compound, symmetry, functional, formation energy from the elements [eV per atom]
Cd7Zn24AlPTe31, "R3m, no. 160", HSEsol, -0.56
NaLu2CuSe4, "P2/m, no. 10", r2SCAN+rVV10, -1.65
CuMg(OH)4, "C2/c, no. 15", r2SCAN+U+rVV10, -1.42
ZnInO(PO4), "Pnma, no. 62", r2SCAN+rVV10, -2.13